[binary-encounter-Bethe (BEB) theory on Hartree-Fock orbitals with an ωB97M-V threshold] gaseous BBr3(thf), name: tribromo(tetrahydrofuran)boron (remark: not checked against measurements): k_ion (Maxwellian electrons, k_BT = 2 eV) = 7.3e-16 m³/s, k_ion (Maxwellian electrons, k_BT = 3 eV) = 5.8e-15 m³/s, k_ion (Maxwellian electrons, k_BT = 5 eV) = 3.6e-14 m³/s, k_ion (Maxwellian electrons, k_BT = 10 eV) = 1.8e-13 m³/s
[binary-encounter-Bethe (BEB) theory on Hartree-Fock orbitals with an ωB97M-V threshold] gaseous Ga(acac)2, name: bis(acetylacetonato)gallium (remark: not checked against measurements): k_ion (Maxwellian electrons, k_BT = 2 eV) = 2.2e-15 m³/s, k_ion (Maxwellian electrons, k_BT = 3 eV) = 8.9e-15 m³/s, k_ion (Maxwellian electrons, k_BT = 5 eV) = 4.1e-14 m³/s, k_ion (Maxwellian electrons, k_BT = 10 eV) = 2e-13 m³/s
[binary-encounter-Bethe (BEB) theory on Hartree-Fock orbitals with an ωB97M-V threshold] gaseous CH2OMe, name: methoxymethyl radical (remark: not checked against measurements): k_ion (Maxwellian electrons, k_BT = 2 eV) = 2.6e-16 m³/s, k_ion (Maxwellian electrons, k_BT = 3 eV) = 1.5e-15 m³/s, k_ion (Maxwellian electrons, k_BT = 5 eV) = 8.3e-15 m³/s, k_ion (Maxwellian electrons, k_BT = 10 eV) = 4.3e-14 m³/s
[binary-encounter-Bethe (BEB) theory on Hartree-Fock orbitals with an ωB97M-V threshold] gaseous AsClBr, name: bromochloroarsenic (remark: not checked against measurements): k_ion (Maxwellian electrons, k_BT = 2 eV) = 3.7e-16 m³/s, k_ion (Maxwellian electrons, k_BT = 3 eV) = 2.8e-15 m³/s, k_ion (Maxwellian electrons, k_BT = 5 eV) = 1.7e-14 m³/s, k_ion (Maxwellian electrons, k_BT = 10 eV) = 8.4e-14 m³/s
[binary-encounter-Bethe (BEB) theory on Hartree-Fock orbitals with an ωB97M-V threshold] gaseous AsH, name: arsenic monohydride (remark: not checked against measurements): k_ion (Maxwellian electrons, k_BT = 2 eV) = 3.1e-16 m³/s, k_ion (Maxwellian electrons, k_BT = 3 eV) = 2.1e-15 m³/s, k_ion (Maxwellian electrons, k_BT = 5 eV) = 1.1e-14 m³/s, k_ion (Maxwellian electrons, k_BT = 10 eV) = 4.5e-14 m³/s
[binary-encounter-Bethe (BEB) theory on Hartree-Fock orbitals with an ωB97M-V threshold] gaseous SO2Cl, name: chlorodioxosulfur (remark: not checked against measurements): k_ion (Maxwellian electrons, k_BT = 2 eV) = 5.5e-17 m³/s, k_ion (Maxwellian electrons, k_BT = 3 eV) = 6.6e-16 m³/s, k_ion (Maxwellian electrons, k_BT = 5 eV) = 5.9e-15 m³/s, k_ion (Maxwellian electrons, k_BT = 10 eV) = 4e-14 m³/s
[binary-encounter-Bethe (BEB) theory on Hartree-Fock orbitals with an ωB97M-V threshold] gaseous SO2F, name: fluorodioxosulfur (remark: not checked against measurements): k_ion (Maxwellian electrons, k_BT = 2 eV) = 2.1e-17 m³/s, k_ion (Maxwellian electrons, k_BT = 3 eV) = 2.9e-16 m³/s, k_ion (Maxwellian electrons, k_BT = 5 eV) = 3e-15 m³/s, k_ion (Maxwellian electrons, k_BT = 10 eV) = 2.3e-14 m³/s
[binary-encounter-Bethe (BEB) theory on Hartree-Fock orbitals with an ωB97M-V threshold] gaseous Nb(NtBu)(NEt2)2, name: (tert-butylimido)bis(diethylamido)niobium (remark: not checked against measurements; Hartree-Fock's electronic state may differ from DFT's): k_ion (Maxwellian electrons, k_BT = 2 eV) = 1.7e-15 m³/s, k_ion (Maxwellian electrons, k_BT = 3 eV) = 1e-14 m³/s, k_ion (Maxwellian electrons, k_BT = 5 eV) = 5.8e-14 m³/s, k_ion (Maxwellian electrons, k_BT = 10 eV) = 2.9e-13 m³/s
[binary-encounter-Bethe (BEB) theory on Hartree-Fock orbitals with an ωB97M-V threshold] gaseous SnMe3Ph, name: trimethyl(phenyl)tin (remark: not checked against measurements): k_ion (Maxwellian electrons, k_BT = 2 eV) = 8.1e-16 m³/s, k_ion (Maxwellian electrons, k_BT = 3 eV) = 5.9e-15 m³/s, k_ion (Maxwellian electrons, k_BT = 5 eV) = 3.6e-14 m³/s, k_ion (Maxwellian electrons, k_BT = 10 eV) = 1.8e-13 m³/s
[binary-encounter-Bethe (BEB) theory on Hartree-Fock orbitals with an ωB97M-V threshold] gaseous BFCl, name: chlorofluoroboron (remark: not checked against measurements): k_ion (Maxwellian electrons, k_BT = 2 eV) = 1.2e-16 m³/s, k_ion (Maxwellian electrons, k_BT = 3 eV) = 9.2e-16 m³/s, k_ion (Maxwellian electrons, k_BT = 5 eV) = 6.2e-15 m³/s, k_ion (Maxwellian electrons, k_BT = 10 eV) = 3.4e-14 m³/s
[binary-encounter-Bethe (BEB) theory on Hartree-Fock orbitals with an ωB97M-V threshold] gaseous YCl2(NEtMe), name: dichloro(ethylmethylamido)yttrium (remark: not checked against measurements; Hartree-Fock's electronic state may differ from DFT's): k_ion (Maxwellian electrons, k_BT = 2 eV) = 5.4e-16 m³/s, k_ion (Maxwellian electrons, k_BT = 3 eV) = 4.2e-15 m³/s, k_ion (Maxwellian electrons, k_BT = 5 eV) = 2.7e-14 m³/s, k_ion (Maxwellian electrons, k_BT = 10 eV) = 1.4e-13 m³/s
[binary-encounter-Bethe (BEB) theory on Hartree-Fock orbitals with an ωB97M-V threshold] gaseous Rh(acac)(CO), name: (acetylacetonato)(carbonyl)rhodium (remark: not checked against measurements; Hartree-Fock's electronic state may differ from DFT's): k_ion (Maxwellian electrons, k_BT = 2 eV) = 7.7e-16 m³/s, k_ion (Maxwellian electrons, k_BT = 3 eV) = 4.9e-15 m³/s, k_ion (Maxwellian electrons, k_BT = 5 eV) = 2.8e-14 m³/s, k_ion (Maxwellian electrons, k_BT = 10 eV) = 1.4e-13 m³/s
[binary-encounter-Bethe (BEB) theory on Hartree-Fock orbitals with an ωB97M-V threshold] gaseous WOBr3, name: tribromooxotungsten (remark: not checked against measurements; Hartree-Fock's electronic state may differ from DFT's): k_ion (Maxwellian electrons, k_BT = 2 eV) = 3.8e-16 m³/s, k_ion (Maxwellian electrons, k_BT = 3 eV) = 3.2e-15 m³/s, k_ion (Maxwellian electrons, k_BT = 5 eV) = 2.2e-14 m³/s, k_ion (Maxwellian electrons, k_BT = 10 eV) = 1.1e-13 m³/s
[binary-encounter-Bethe (BEB) theory on Hartree-Fock orbitals with an ωB97M-V threshold] gaseous PH2(SiH3), name: (silyl)phosphine (remark: not checked against measurements): k_ion (Maxwellian electrons, k_BT = 2 eV) = 2.7e-16 m³/s, k_ion (Maxwellian electrons, k_BT = 3 eV) = 2.2e-15 m³/s, k_ion (Maxwellian electrons, k_BT = 5 eV) = 1.4e-14 m³/s, k_ion (Maxwellian electrons, k_BT = 10 eV) = 6.9e-14 m³/s
[binary-encounter-Bethe (BEB) theory on Hartree-Fock orbitals with an ωB97M-V threshold] gaseous ZrCp(NH2)2, name: diamido(cyclopentadienyl)zirconium (remark: not checked against measurements; Hartree-Fock's electronic state may differ from DFT's): k_ion (Maxwellian electrons, k_BT = 2 eV) = 1.9e-15 m³/s, k_ion (Maxwellian electrons, k_BT = 3 eV) = 9e-15 m³/s, k_ion (Maxwellian electrons, k_BT = 5 eV) = 4e-14 m³/s, k_ion (Maxwellian electrons, k_BT = 10 eV) = 1.7e-13 m³/s
[binary-encounter-Bethe (BEB) theory on Hartree-Fock orbitals with an ωB97M-V threshold] gaseous PH(OH), name: hydrido(hydroxo)phosphorus (remark: not checked against measurements): k_ion (Maxwellian electrons, k_BT = 2 eV) = 2.7e-16 m³/s, k_ion (Maxwellian electrons, k_BT = 3 eV) = 1.7e-15 m³/s, k_ion (Maxwellian electrons, k_BT = 5 eV) = 9.2e-15 m³/s, k_ion (Maxwellian electrons, k_BT = 10 eV) = 4.2e-14 m³/s
[binary-encounter-Bethe (BEB) theory on Hartree-Fock orbitals with an ωB97M-V threshold] gaseous WOF4(NHMe2), name: (dimethylamine)tetrafluorooxotungsten (remark: not checked against measurements; Hartree-Fock's electronic state may differ from DFT's): k_ion (Maxwellian electrons, k_BT = 2 eV) = 7.1e-17 m³/s, k_ion (Maxwellian electrons, k_BT = 3 eV) = 8.9e-16 m³/s, k_ion (Maxwellian electrons, k_BT = 5 eV) = 8.9e-15 m³/s, k_ion (Maxwellian electrons, k_BT = 10 eV) = 6.7e-14 m³/s
[binary-encounter-Bethe (BEB) theory on Hartree-Fock orbitals with an ωB97M-V threshold] gaseous SnEt4, name: tetraethyltin (remark: not checked against measurements): k_ion (Maxwellian electrons, k_BT = 2 eV) = 9.4e-16 m³/s, k_ion (Maxwellian electrons, k_BT = 3 eV) = 6.5e-15 m³/s, k_ion (Maxwellian electrons, k_BT = 5 eV) = 3.9e-14 m³/s, k_ion (Maxwellian electrons, k_BT = 10 eV) = 1.9e-13 m³/s
[binary-encounter-Bethe (BEB) theory on Hartree-Fock orbitals with an ωB97M-V threshold] gaseous GeF2(NH2)2, name: diaminodifluorogermane (remark: not checked against measurements): k_ion (Maxwellian electrons, k_BT = 2 eV) = 8.4e-17 m³/s, k_ion (Maxwellian electrons, k_BT = 3 eV) = 8.6e-16 m³/s, k_ion (Maxwellian electrons, k_BT = 5 eV) = 7e-15 m³/s, k_ion (Maxwellian electrons, k_BT = 10 eV) = 4.6e-14 m³/s
[binary-encounter-Bethe (BEB) theory on Hartree-Fock orbitals with an ωB97M-V threshold] gaseous SiCpMe3, name: (cyclopentadienyl)trimethylsilane (remark: not checked against measurements): k_ion (Maxwellian electrons, k_BT = 2 eV) = 7.2e-16 m³/s, k_ion (Maxwellian electrons, k_BT = 3 eV) = 5e-15 m³/s, k_ion (Maxwellian electrons, k_BT = 5 eV) = 3.1e-14 m³/s, k_ion (Maxwellian electrons, k_BT = 10 eV) = 1.6e-13 m³/s
[binary-encounter-Bethe (BEB) theory on Hartree-Fock orbitals with an ωB97M-V threshold] gaseous TaHF2, name: difluorohydridotantalum (remark: not checked against measurements; Hartree-Fock's electronic state may differ from DFT's; a ground state's spin is unsure): k_ion (Maxwellian electrons, k_BT = 2 eV) = 2.6e-16 m³/s, k_ion (Maxwellian electrons, k_BT = 3 eV) = 1.7e-15 m³/s, k_ion (Maxwellian electrons, k_BT = 5 eV) = 9.4e-15 m³/s, k_ion (Maxwellian electrons, k_BT = 10 eV) = 4.5e-14 m³/s
[binary-encounter-Bethe (BEB) theory on Hartree-Fock orbitals with an ωB97M-V threshold] gaseous GaF2(NH2), name: amidodifluorogallium (remark: not checked against measurements): k_ion (Maxwellian electrons, k_BT = 2 eV) = 6.1e-17 m³/s, k_ion (Maxwellian electrons, k_BT = 3 eV) = 6e-16 m³/s, k_ion (Maxwellian electrons, k_BT = 5 eV) = 4.9e-15 m³/s, k_ion (Maxwellian electrons, k_BT = 10 eV) = 3.2e-14 m³/s
[binary-encounter-Bethe (BEB) theory on Hartree-Fock orbitals with an ωB97M-V threshold] gaseous Sn(nBu)Cl2, name: butyldichlorotin (remark: not checked against measurements): k_ion (Maxwellian electrons, k_BT = 2 eV) = 4.7e-16 m³/s, k_ion (Maxwellian electrons, k_BT = 3 eV) = 3.9e-15 m³/s, k_ion (Maxwellian electrons, k_BT = 5 eV) = 2.6e-14 m³/s, k_ion (Maxwellian electrons, k_BT = 10 eV) = 1.4e-13 m³/s
[binary-encounter-Bethe (BEB) theory on Hartree-Fock orbitals with an ωB97M-V threshold] gaseous RhCp(CO)(PF3), name: carbonyl(cyclopentadienyl)(trifluorophosphine)rhodium (remark: not checked against measurements; Hartree-Fock's electronic state may differ from DFT's): k_ion (Maxwellian electrons, k_BT = 2 eV) = 7.1e-16 m³/s, k_ion (Maxwellian electrons, k_BT = 3 eV) = 4.5e-15 m³/s, k_ion (Maxwellian electrons, k_BT = 5 eV) = 2.6e-14 m³/s, k_ion (Maxwellian electrons, k_BT = 10 eV) = 1.4e-13 m³/s